{"compound": "aqueous cleavage of the B-O bond of [B(OH)3-OSiH3]⁻ (a cluster model of borosilicate glass) by H3PO4", "system": "dissociative mechanism, 3 additional explicit waters, etchant concentration 1 mol/L", "method": "ωB97M-V/C-PCM//B3LYP-D4", "remark": "this method missed its lab check", "effective activation Gibbs energy at 25 °C (maximum rise above the lowest preceding minimum, reactants included) [kJ mol⁻¹]": 39.5, "log10 of the Eyring rate constant per bond (s⁻¹) at 25 °C and 1 M etchant": 5.9}
{"compound": "aqueous cleavage of the Si-O bond of Si(CH(CH3)2)(OH)2-OSiH3 (a cluster model of a low-k film or a silane's monolayer) by acid hydrolysis with H3O⁺", "system": "3 additional explicit H₂O, etchant at 1 mol L⁻¹, associative reaction path", "method": "r²SCAN-D4/SMD//B3LYP-D4", "remark": "this method missed its lab check; probably too high, as the hydronium must stay beside the bond", "effective activation Gibbs energy at 25 °C (maximum rise above the lowest preceding minimum, reactants included) [kJ mol⁻¹]": 94.0, "log10 of the Eyring rate constant per bond (s⁻¹) at 25 °C and 1 M etchant": -3.7}
{"compound": "aqueous Ge–Ge bond scission in the Ge model cluster GeHF2–GeH3 by HF", "system": "3 additional explicit H₂O, etchant at 1 mol L⁻¹, associative reaction path", "method": "PBE0-D3(BJ)/SMD//B3LYP-D4", "remark": "this method missed its lab check; the vibrations don't confirm a saddle; ωB97M-V's barriers for Ge and SiGe are far above those from measured etch rates", "effective activation Gibbs energy at 25 °C (maximum rise above the lowest preceding minimum, reactants included) [kJ mol⁻¹]": 162.0, "log10 of the Eyring rate constant per bond (s⁻¹) at 25 °C and 1 M etchant": -15.6}
{"compound": "Si-Si oxidation in the Si(SiH3)F2-SiH3 silicon cluster model by HOCl(aq)", "system": "with 3 extra water molecules treated explicitly, 1 mol L⁻¹ etchant, oxidation via a multistep mechanism", "method": "DLPNO-CCSD(T)/CBS//B3LYP-D4 plus ωB97M-V/SMD solvation", "remark": "this method missed its lab check", "effective activation Gibbs energy at 25 °C (maximum rise above the lowest preceding minimum, reactants included) [kJ mol⁻¹]": 68.0, "log10 of the Eyring rate constant per bond (s⁻¹) at 25 °C and 1 M etchant": 0.9}
{"compound": "wet chemical oxidation of the In-As bond in InAs (cluster model In(OH)2(H2O)-AsH2) by aqueous Cl2", "system": "with 3 extra water molecules treated explicitly, 1 mol L⁻¹ etchant, oxidation via a multistep mechanism", "method": "PBE0-D3(BJ)/SMD//B3LYP-D4", "remark": "this method missed its lab check; the metal has fewer neighbors than in many solids, so may react far more easily than its film; the metal may hold too few waters; ωB97M-V's barriers on metals are below measured ones", "effective activation Gibbs energy at 25 °C (maximum rise above the lowest preceding minimum, reactants included) [kJ mol⁻¹]": 13.6, "log10 of the Eyring rate constant per bond (s⁻¹) at 25 °C and 1 M etchant": 10.4}
{"compound": "aqueous oxidation of the Ge-Ge bond of GeH(SiH3)2-GeH3 (a cluster model of SiGe) by HO2⁻", "system": "with 3 extra water molecules treated explicitly, 1 mol L⁻¹ etchant, oxidation via a multistep mechanism", "method": "r²SCAN-D4/SMD//B3LYP-D4", "remark": "this method missed its lab check; ωB97M-V's barriers for Ge and SiGe are far above those from measured etch rates", "effective activation Gibbs energy at 25 °C (maximum rise above the lowest preceding minimum, reactants included) [kJ mol⁻¹]": 90.5, "log10 of the Eyring rate constant per bond (s⁻¹) at 25 °C and 1 M etchant": -3.1}
{"compound": "the aqueous cleavage of the Si-O bond of SiH-O at a corner of the cage Si4O6, whose other corners bear H (a cluster model of hydrogen silsesquioxane) by HF2⁻", "system": "3 further explicit waters, etchant at 1 mol/L, associative path", "method": "ωB97M-V/SMD//B3LYP-D4", "remark": "this method missed its lab check; rough, as its top isn't a saddle", "effective activation Gibbs energy at 25 °C (maximum rise above the lowest preceding minimum, reactants included) [kJ mol⁻¹]": 32.5, "log10 of the Eyring rate constant per bond (s⁻¹) at 25 °C and 1 M etchant": 7.1, "log k2 (Eyring, per bond, k2 in M⁻¹ s⁻¹, 25 °C, infinite dilution)": 7.1}
{"compound": "aqueous-phase Si–O bond scission by HF + H3O⁺ in the SiO2 model cluster Si(OH)3-OSi(OH)F2", "system": "1 M pre-complexed etchant, +3 explicit H2O, associative route", "method": "ωB97M-V/C-PCM//B3LYP-D4", "remark": "this method missed its lab check", "effective activation Gibbs energy at 25 °C (maximum rise above the lowest preceding minimum, reactants included) [kJ mol⁻¹]": 70.0, "common logarithm of the transition-state theory (TST) rate per bond per second with 1 molar pre-associated etchant at 25 °C": 0.5}
{"compound": "the aqueous cleavage of the Si-N bond of Si(NH2)(OH)2-NH2 (a cluster model of silicon nitride) by HF with H3O⁺", "system": "3 further explicit waters, etchant at 1 mol/L, its parts already together, associative path", "method": "r²SCAN-D4/SMD//B3LYP-D4", "remark": "this method missed its lab check; ωB97M-V's Si-N barriers are far below those from measured etch rates", "effective activation Gibbs energy at 25 °C (maximum rise above the lowest preceding minimum, reactants included) [kJ mol⁻¹]": 50.5, "common logarithm of the transition-state theory (TST) rate per bond per second with 1 molar pre-associated etchant at 25 °C": 3.9}
{"compound": "the aqueous cleavage of the Si-N bond of SiF3-N(SiH3)2 (a cluster model of silicon nitride) by H2PO4⁻", "system": "3 further explicit waters, etchant at 1 mol/L, a second alternative to the lowest path found, associative path", "method": "ωB97M-V/SMD//B3LYP-D4", "remark": "this method missed its lab check; ωB97M-V's Si-N barriers are far below those from measured etch rates", "effective activation Gibbs energy at 25 °C (maximum rise above the lowest preceding minimum, reactants included) [kJ mol⁻¹]": 50.5}
{"compound": "Ti(OH)3-NHTi(OH)3 + H2O2 reaction (aq, Ti–N cleavage, O–O retained, cluster model of oxidized Ti nitride surface)", "system": "with 3 extra explicit water molecules and 1 M etchant, route where the new group first attaches to the metal", "method": "PBE0-D3(BJ)/SMD//B3LYP-D4", "remark": "this method missed its lab check; the metal has fewer neighbors than in many solids, so may react far more easily than its film; the metal may hold too few waters; ωB97M-V's barriers on metals are below measured ones; forms with a further bridge, which can be much lower, were left out", "effective activation Gibbs energy at 25 °C (maximum rise above the lowest preceding minimum, reactants included) [kJ mol⁻¹]": 35.9, "log10 of the Eyring rate constant per bond (s⁻¹) at 25 °C and 1 M etchant": 6.5}
{"compound": "reaction in which HF2⁻, accompanied by NH4⁺, splits the Si–N bond of the silicon nitride model fragment Si(OH)3-NHSiH3 in an aqueous medium", "system": "with 3 extra waters treated explicitly, 1 mol L⁻¹ preassembled etchant, via an associative path other than the lowest path identified", "method": "ωB97M-V/SMD//B3LYP-D4", "remark": "this method missed its lab check; ωB97M-V's Si-N barriers are far below those from measured etch rates", "effective activation Gibbs energy at 25 °C (maximum rise above the lowest preceding minimum, reactants included) [kJ mol⁻¹]": 60.4}
{"compound": "the aqueous cleavage of the Si-Ge bond of SiH(GeH3)(SiH3)-GeH3 (a cluster model of SiGe) by F⁻", "system": "3 further explicit waters, etchant at 1 mol/L, associative path", "method": "LC-ωPBE-D3(BJ)/SMD//B3LYP-D4", "remark": "this method missed its lab check; ωB97M-V's barriers for Ge and SiGe are far above those from measured etch rates", "effective activation Gibbs energy at 25 °C (maximum rise above the lowest preceding minimum, reactants included) [kJ mol⁻¹]": 114.9, "log10 of the Eyring rate constant per bond (s⁻¹) at 25 °C and 1 M etchant": -7.3}
{"compound": "wet-etch step in which aqueous H2O2 breaks the Ge-O bond of the GeO2 cluster model GeCl(OH)2-OGeH3 while keeping its own O-O bond", "system": "3 additional explicit H₂O, etchant at 1 mol L⁻¹, associative reaction path", "method": "PBE0-D3(BJ)/SMD//B3LYP-D4", "remark": "this method missed its lab check", "effective activation Gibbs energy at 25 °C (maximum rise above the lowest preceding minimum, reactants included) [kJ mol⁻¹]": 51.8, "log10 of the Eyring rate constant per bond (s⁻¹) at 25 °C and 1 M etchant": 3.7}
{"compound": "aqueous cleavage of the Si-O bond of Si(OH)2-O in the ring Si(OH)2O(Si(OH)2O)2 (a cluster model of strained SiO2) by HF2⁻", "system": "3 additional explicit H₂O, etchant at 1 mol L⁻¹, associative reaction path", "method": "r²SCAN-D4/SMD//B3LYP-D4", "remark": "this method missed its lab check", "effective activation Gibbs energy at 25 °C (maximum rise above the lowest preceding minimum, reactants included) [kJ mol⁻¹]": 48.0, "log10 of the Eyring rate constant per bond (s⁻¹) at 25 °C and 1 M etchant": 4.4}
{"compound": "In-O bond breaking by HF2⁻(aq) in In2O3 modeled as an In(OH)F(H2O)-OIn(OH)2(H2O) cluster", "system": "with 3 extra explicit water molecules and 1 M etchant, route where the new group first attaches to the metal", "method": "ωB97M-V/C-PCM//B3LYP-D4", "remark": "this method missed its lab check; rough, as its top isn't a saddle; the metal has fewer neighbors than in many solids, so may react far more easily than its film; the metal may hold too few waters; ωB97M-V's barriers on metals are below measured ones; forms with a further bridge, which can be much lower, were left out", "effective activation Gibbs energy at 25 °C (maximum rise above the lowest preceding minimum, reactants included) [kJ mol⁻¹]": 61.6, "log10 of the Eyring rate constant per bond (s⁻¹) at 25 °C and 1 M etchant": 2.0}